Calculated properties

| formula | space group | case | theory | remark | result |
|---|---|---|---|---|---|
| HoWB4 (holmium tungsten boride) | Pbam, no. 55 | (211) surface, HoWB4-terminated, with HoWB4 beneath, from the bulk band edges | DFT-r2SCAN | 4f levels left out | electron affinity 4.07 eV |
| ordered Hg0.5Cd0.5O | C2/m, no. 12 | neutral vacant Cd site, under cadmium-rich conditions | DFT-r2SCAN | - | unrelaxed formation energy 6.51 eV; change of net moment 1.9 μB |
| Ca-Sc-Rh compound CaSc3Rh4 | R-3m, no. 166 | (10-11) surface, Rh-terminated, with Sc and Rh beneath | DFT-r2SCAN | - | work function 3.63 eV |
| ordered NbGe0.5Si0.5Sb(100) surface | P-4m2, no. 115 | NbGeSb-terminated, with NbSiSb beneath and, on the other side, NbSiSb-terminated, with NbGeSb beneath | DFT-r2SCAN | - | mean surface energy 1.60 J/m²; mean tensile surface stress averaged over directions 1.0 N/m |
| bowieite (Rh2S3) | - | (001) surface, terminated by half a layer of S, with S and Rh beneath, from the bulk band edges | DFT-r2SCAN | - | electron affinity 5.42 eV |
| BAs | - | Hf migration by the interstitial mechanism, zinc-blende, charge 0 | DFT-r2SCAN | this method missed its lab check | migration barrier (in all three dimensions) 2.35 eV |
| Ge1 S7 Sb4 | P21/m, no. 11 | vacant S site, Wyck. 2e, frac. coords [0.54, 0.25, 0.32] | DD-RSH-CAM | further charges may be stable | transition level above valence band (+2/-2) 1.08 eV; transition level below conduction band (+2/-2) 0.52 eV |
| Ga2TiF6 (gallium titanium fluoride) | P-3m1, no. 164 | - | r²SCAN+U+rVV10 | - | exfoliation energy 18.4 meV/Å²; exfoliation energy 51 meV/atom; layer ionisation energy 6.59 eV; layer electron affinity 4.04 eV; layer thickness between outermost nuclei 4.95 Å |
| Zr6Pd7Al16 | Fm-3m | (111) surface, ending in 3 Al over Pd4Al2 | DFT-r2SCAN | - | work function 4.59 eV |
| ordered MgTe0.25Se0.5S0.25 | P-4m2, no. 115 | Li on the Mg site, Wyckoff position 2g (0, 0.5, 0.15) | DD-RSH-CAM | further charges may be stable | transition level above valence band (0/-1) 1.13 eV; transition level below conduction band (0/-1) 2.50 eV |
| 2H-WS2 | P63/mmc, no. 194 | complex of C on the S site and O on the S site | DFT-HSE06 | C_S–O_S(0) has its parts in two layers; C_S–O_S(-1) has its parts in two layers | transition level above valence band (0/-1) 0.56 eV; transition level below conduction band (0/-1) 0.95 eV |
| Bi1 Hf1 O6 Sb1(10-10) surface | P-31c, no. 163 | terminated by half a layer of Bi2O4, with HfSb beneath | DFT-r2SCAN | - | surface energy 1.24 J/m2 |